{"compound": "A7 Sb", "system": "neutral Sb interstitial (Sb_i), cell size N_atoms = 32", "method": "PBEsol", "density of states within about 0.4 eV of the Fermi level [states/eV per atom]": 0.478}
{"compound": "Co3Ir", "space_group": "Pm-3m", "method": "LDA", "density of states within about 0.4 eV of the Fermi level [states/eV per atom]": 1.518, "spin polarisation near the Fermi level [%]": -7.49, "largest spin moment on one atom [μB]": 1.176}
{"compound": "Hf3NZn", "space_group": "Cmcm", "method": "r2SCAN+rVV10", "density of states within about 0.4 eV of the Fermi level [states/eV per atom]": 0.538}
{"compound": "B2 AlSc", "space_group": "Pm-3m", "method": "PW91", "density of states within about 0.4 eV of the Fermi level [states/eV per atom]": 0.519}
{"compound": "B1 NZr", "method": "LDA", "density of states within about 0.4 eV of the Fermi level [states/eV per atom]": 0.316}
{"compound": "PbSiSn2", "space_group": "Pmm2", "system": "substitutional In on the Sn site (In_Sn) (next to 2 Pb and 2 Sn), x_In = 6.25%", "method": "PBE", "density of states within about 0.4 eV of the Fermi level [states/eV per atom]": 0.203}
{"compound": "C2NbTa", "space_group": "Pmm2", "system": "neutral missing Nb atom (v_Nb), cell size N_atoms = 32", "method": "PBEsol", "density of states within about 0.4 eV of the Fermi level [states/eV per atom]": 0.574}
{"compound": "W4As3Te2I3", "space_group": "Pm", "method": "PBE+D3(BJ)", "density of states within about 0.4 eV of the Fermi level [states/eV per atom]": 0.484}